{"formula": "CH3CH2C(O)CCHCHCH on the (0001) surface of cobalt", "xc": "rev-vdW-DF2", "nearest-neighbour C_ads–Co_surf distance [Å]": 1.92, "nearest-neighbour O_ads–Co_surf distance [Å]": 2.00, "maximum C–C bond distance in the adsorbate [Å]": 1.52, "d_C–O of the adsorbed species [Å]": 1.36}
{"formula": "CH3CN on Al/Co-terminated CoAl(110)", "xc": "rev-vdW-DF2", "nearest-neighbour C_ads–Co_surf distance [Å]": 2.04, "nearest-neighbour C_ads–Al_surf distance [Å]": 2.22, "nearest-neighbour N_ads–Al_surf distance [Å]": 1.86, "nearest-neighbour N_ads–Co_surf distance [Å]": 1.99, "d_C–H of the adsorbed species [Å]": 1.10, "C-C bond length of the adsorbed species [Å]": 1.50}